Computed values

r2SCAN+rVV10 run on tetragonal Ba4H4ICl3 (space group P4mm) finished: 3p orbital population per Cl atom (occupied states) = 5.8, DOS-weighted average of E − E_VBM over occupied Cl 3p states = -2.54 eV
r²SCAN run on tetragonal ScIn2 (space group I4_1/amd) finished: hyperbolic window width = 0.00 eV, average interband ε₂ between 800 and 2500 nm = 45
r²SCAN run on rhombohedral Zr2Fe3Co (space group R-3m) finished: N(EF) = 0.70 per eV per atom
r²SCAN run on tetragonal CaRhBN (space group P4/nmm) finished: N(EF) = 0.24 per eV per atom